Computed values

r2SCAN with HSE06 band edges gives Si on the Al site (Si(Al)) in GaAl7N8 [Cm, no. 8] (alloy with ordered site occupancy, 4b crystallographic site with 4 adjacent nitrogen atoms, 1.89 Å away on average) (remark: a further charge may be stable; this method missed its lab check) a max. stable charge state q of 1 e and a q_min (lowest stable charge state) of 0.00 e.
DD-RSH-CAM gives As on Si's site in Si2ON2 [Cmc21] (remark: this method missed its lab check) a max. stable charge state q of 1 e.
HSE06 predicts that Bi on the Zr site (Bi(Zr)) in zircon (ZrSiO4) (remark: this method missed its lab check) has a max. stable charge state q of 1 e and a q_min (lowest stable charge state) of -1 e.
r2SCAN+rVV10 with HSE06 band edges gives an interstitial Cu atom (Cu(i)) in alpha-SnO (remark: a lower state may be missing; this method missed its lab check) a max. stable charge state q of 1 e and a q_min (lowest stable charge state) of 0.00 e.
HSE06 gives Sr on the In site (Sr(In)) in zinc-blende InP (remark: not checked against measurements) a max. stable charge state q of 1 e and a q_min (lowest stable charge state) of -1 e.
DD-RSH-CAM gives Sr on the Ga site (Sr(Ga)) in wurtzite GaN [P63mc, no. 186] (remark: this method missed its lab check) a max. stable charge state q of 1 e and a q_min (lowest stable charge state) of -1 e.
DD-RSH-CAM gives Br on the Se site (Br(Se)) in 3R-InSe (site 3a, first coordination shell 3 × In, average site–In distance 2.65 Å) (remark: this method missed its lab check) a max. stable charge state q of 1 e and a q_min (lowest stable charge state) of 0.00 e.
HSE06 gives Gd on the Zn site (Gd(Zn)) in ordered inverse spinel Zn2SnO4 [P4122, no. 91] (Wyckoff position 4c, coordinated by 4 O at an average distance of 1.99 Å) (remark: a further charge may be stable; this method missed its lab check) a max. stable charge state q of 1 e and a q_min (lowest stable charge state) of 0.00 e.
HSE06 gives an interstitial F atom (F(i)) in tausonite (SrTiO3) (remark: a lower state may be missing; this method missed its lab check) a max. stable charge state q of 1 e and a q_min (lowest stable charge state) of -1 e.
HSE06 gives an interstitial Ar atom (Ar(i)) in 4H-SiC (remark: the carriers may be the host's own; a lower state may be missing; this method missed its lab check) a max. stable charge state q of 2 e and a q_min (lowest stable charge state) of 0.00 e.
r2SCAN+rVV10 with HSE06 band edges gives Pt on Cd's site in zinc-blende CdTe [F-43m] (remark: a further charge may be stable) a max. stable charge state q of 1 e and a q_min (lowest stable charge state) of -1 e.
r2SCAN with HSE06 band edges predicts that a W substitutional (W(C)) in cubic diamond (C) has a max. stable charge state q of 2 e and a q_min (lowest stable charge state) of -1 e.
DD-RSH-CAM predicts that Gd on Si's site in zinc-blende GeSi [F-43m] (remark: this method missed its lab check) has a max. stable charge state q of 1 e and a q_min (lowest stable charge state) of -1 e.
HSE06 gives interstitial Ni in ZrO2 [Pca21] (remark: a further charge may be stable; a lower state may be missing; this method missed its lab check) a max. stable charge state q of 4 e and a q_min (lowest stable charge state) of -2 e.
r2SCAN+rVV10 with HSE06 band edges gives an interstitial Ta atom (Ta(i)) in h-BN [P63/mmc, no. 194] (remark: a lower state may be missing) a max. stable charge state q of 2 e and a q_min (lowest stable charge state) of -1 e.
DD-RSH-CAM predicts that Si on the In site (Si(In)) in In3AlAs4 [P-43m, no. 215] (ordered alloy) (remark: this method missed its lab check) has a max. stable charge state q of 1 e and a q_min (lowest stable charge state) of 0.00 e.